F_i defect in amorphous In-Ga-Zn oxide, cation ratio In:Ga:Zn = 1:3:2, avg. over sites
functional: HSE06 (relaxed in HSE06)
remark: a learned potential made the glass; not checked against measurements; a lower hop is often missed; one hop doesn't show how mobile it is
lowest single-hop barrier (charge -1, F moves to another place): 1.13 eV

H_i defect in amorphous In-Sn-Zn oxide, cation ratio In:Sn:Zn = 3:1:2, average of 4 sites where the hydroxyl oxygen has 2 In and 1 Zn neighbors
functional: HSE06 hybrid DFT
remark: a learned potential made the glass; not checked against measurements
lowest single-hop barrier (charge +1, the proton moves to another O): 0.59 eV

F on O's site in amorphous InGaZnO4 of low density (4.75 g/cm³), mean over sites
functional: DD-PBE0
remark: a learned potential made the glass; not checked against measurements; a lower hop is often missed; one hop doesn't show how mobile it is
lowest single-hop barrier (charge +1, F moves to another place): 1.68 eV

interstitial F in amorphous In2O3, mean over sites
functional: HSE06 (relaxed in HSE06)
remark: a learned potential made the glass; not checked against measurements; a lower hop is often missed; one hop doesn't show how mobile it is
lowest single-hop barrier (charge -1, F moves to another place): 0.97 eV

interstitial N$_{2}$ in amorphous InGaZnO_x (In:Ga:Zn = 4:1:1), averaged over sites neighbouring voids
functional: DD-PBE0
remark: a learned potential made the glass; not checked against measurements; a lower hop is often missed; one hop doesn't show how mobile it is
lowest single-hop barrier (charge 0, N2 moves to another place): 1.92 eV

O vacancy occupied by two H in amorphous Ga-Zn oxide with Ga:Zn = 1:5, avg. over sites
functional: r2SCAN meta-GGA
remark: a learned potential made the glass; not checked against measurements
lowest single-hop barrier (charge 0, H moves among the metals): 0.77 eV
lowest single-hop barrier (charge 0, from two H on metals to one H on metal and a hydroxyl): 1.67 eV
lowest single-hop barrier (charge 0, from two H on metals to H2): 1.94 eV

Cl occupying the oxygen site in amorphous 10:1:1 In-Ga-Zn oxide, avg. over sites
functional: r2SCAN meta-GGA
remark: a learned potential made the glass; not checked against measurements; a lower hop is often missed; one hop doesn't show how mobile it is
lowest single-hop barrier (charge +1, Cl moves to another place): 1.69 eV

interstitial H in amorphous In-Zn oxide (In:Zn = 1:3), mean over 6 sites with 2 In + 1 Zn around the hydroxyl's O
functional: HSE06 hybrid DFT
remark: a learned potential made the glass; not checked against measurements
lowest single-hop barrier (charge +1, the proton moves to another O): 0.52 eV